HSE06 gives the C–C complex (C_Si–C_i) in diamond cubic silicon [Fd-3m] (charge 0, spin 1, about D2d symmetry, nucleus: C with 1 C at 1.42 Å and 2 Si at 1.90 Å, part of the defect and with the most spin, mean of 2 alike) a smallest-magnitude principal value of the ¹³C hyperfine tensor of -2.10 MHz, a principal ¹³C hyperfine coupling constant of intermediate magnitude of -5.21 MHz, a largest-magnitude principal value of the ¹³C hyperfine tensor of 76.1 MHz and a core polarisation term of the ¹³C isotropic HFCC of -32.8 MHz.
HSE06 gives a carbon–silicon divacancy (V_C–V_Si) in β-silicon carbide (3C polytype, charge 0, spin 1, about C3v symmetry, nucleus: C with 3 Si at 1.83 Å, with the most spin, mean of 3 alike) a smallest-magnitude principal value of the ¹³C hyperfine tensor of 47.3 MHz, a principal ¹³C hyperfine coupling constant of intermediate magnitude of 47.9 MHz, a largest-magnitude principal value of the ¹³C hyperfine tensor of 117 MHz and a core polarisation term of the ¹³C isotropic HFCC of -26.0 MHz.
HSE06 gives the C–C complex (C_i–C_i) in carbon [Fd-3m] (charge -1, spin 1/2, about C1 symmetry, nucleus: C with 4 C at 1.49 to 1.58 Å, 4.11 Å from the atom with the most spin) a smallest-magnitude principal value of the ¹³C hyperfine tensor of 47.2 MHz, a principal ¹³C hyperfine coupling constant of intermediate magnitude of 47.4 MHz, a largest-magnitude principal value of the ¹³C hyperfine tensor of 59.3 MHz and a core polarisation term of the ¹³C isotropic HFCC of -3.83 MHz.
HSE06 gives a C substitutional on O (C_O) in monoclinic zirconia (charge +2, spin 1, on the O site with 3 Zr at a mean 2.09 Å, about C1 symmetry, nucleus: C with 1 O at 1.32 Å and 3 Zr at 2.37 to 2.44 Å, part of the defect and with the most spin) (remark: this charge is never the stable one; the ground state is unsure) a smallest-magnitude principal value of the ¹³C hyperfine tensor of 3.46 MHz, a principal ¹³C hyperfine coupling constant of intermediate magnitude of 92.2 MHz, a largest-magnitude principal value of the ¹³C hyperfine tensor of 101 MHz and a core polarisation term of the ¹³C isotropic HFCC of -66.8 MHz.
HSE06 predicts that the C–H complex (C_N–H_i) in sinoite (disilicon dinitride oxide) (charge -1, spin 1/2, about C1 symmetry, nucleus: C with 1 H at 1.76 Å and 3 Si at 1.77 to 1.78 Å, part of the defect, 1.76 Å from the atom with the most spin) (remark: this charge is never the stable one) has a smallest-magnitude principal value of the ¹³C hyperfine tensor of 24.6 MHz, a principal ¹³C hyperfine coupling constant of intermediate magnitude of 24.8 MHz, a largest-magnitude principal value of the ¹³C hyperfine tensor of 122 MHz and a core polarisation term of the ¹³C isotropic HFCC of -37.1 MHz.
HSE06 gives a C substitutional on O (C_O) in rutile tin dioxide [P42/mnm] (charge -1, spin 1/2, about C2v symmetry, nucleus: C with 3 Sn at 2.06 to 2.08 Å, part of the defect and with the most spin) a smallest-magnitude principal value of the ¹³C hyperfine tensor of 15.4 MHz, a principal ¹³C hyperfine coupling constant of intermediate magnitude of 16.5 MHz, a largest-magnitude principal value of the ¹³C hyperfine tensor of 231 MHz and a core polarisation term of the ¹³C isotropic HFCC of -85.6 MHz.
HSE06 gives the C–vacancy complex (C_O–V_O) in o-hafnium oxide [Pca21] (charge -1, spin 1/2, on the O site with 3 Hf at a mean 2.10 Å and the O site with 4 Hf at a mean 2.18 Å, about C1 symmetry, nucleus: C with 4 Hf at 2.08 to 2.17 Å, part of the defect, 4.42 Å from the atom with the most spin) (remark: this charge is never the stable one; the electron may be partly the host's own) a smallest-magnitude principal value of the ¹³C hyperfine tensor of 5.96 MHz, a principal ¹³C hyperfine coupling constant of intermediate magnitude of 6.43 MHz, a largest-magnitude principal value of the ¹³C hyperfine tensor of 22.3 MHz and a core polarisation term of the ¹³C isotropic HFCC of -5.14 MHz.
HSE06 gives a C substitutional on N (C_N) in β-silicon nitride (charge 0, spin 1/2, on the N site with 3 Si at a mean 1.73 Å, about C3h symmetry, nucleus: C with 3 Si at 1.81 Å, part of the defect and with the most spin) a smallest-magnitude principal value of the ¹³C hyperfine tensor of -8.39 MHz, a principal ¹³C hyperfine coupling constant of intermediate magnitude of -8.39 MHz, a largest-magnitude principal value of the ¹³C hyperfine tensor of 188 MHz and a core polarisation term of the ¹³C isotropic HFCC of -74.9 MHz.